DFT results

At the PBEsol level, Hf4GaN2 (space group Cmcm, No. 63) shows a formation energy from the elements of -1.29 eV/atom.
At the r²SCAN+rVV10 level, MgBe2Se3 (space group Cc) shows a formation energy from the elements of -1.06 eV/atom.
According to r2SCAN, GdCo3Ga2 (space group P6/mmm, No. 191) has a formation energy from the elements of -0.29 eV/atom.
According to r²SCAN+rVV10, pyrochlore Bi2Sn2O7 has a formation energy from the elements of -1.69 eV/atom.
At the r²SCANh level, Sr3HfO5 (space group I4/mcm) shows a formation energy from the elements of -3.13 eV/atom.
At the r2SCAN level, Ca2Pt4GaGe3 (space group P-4m2, No. 115) shows a formation energy from the elements of -0.87 eV/atom.
According to r2SCAN, Pd5Sn2 (space group P4/mmm) has a formation energy from the elements of -0.49 eV/atom.
According to r2SCAN, HfOsSb (space group F-43m, No. 216) has a formation energy from the elements of -0.42 eV/atom.
According to vdW-DF3-opt2, 1T-HfS2 (space group P-3m1) has a formation energy from the elements of -1.64 eV/atom.
According to r²SCAN+rVV10, Ca3SbBO3 (space group P63/mmc) has a formation energy from the elements of -2.63 eV/atom.
At the r2SCAN level, cristobalite-type BAsO4 shows a formation energy from the elements of -1.80 eV/atom.
At the r2SCAN level, CaSb2Te4 (space group R-3m, No. 166) shows a formation energy from the elements of -0.60 eV/atom.
According to r2SCAN, Cu8As (space group I4/mmm, No. 139) has a formation energy from the elements of 0.03 eV/atom.
At the r2SCAN level, TlPrS2 (space group R-3m) shows a formation energy from the elements of -1.67 eV/atom.
According to r²SCAN+rVV10, AlGeSe3 (space group R-3, No. 148) has a formation energy from the elements of -0.63 eV/atom.
According to r²SCAN+D4, Hf3S2 (space group I4/mmm, No. 139) has a formation energy from the elements of -1.29 eV/atom.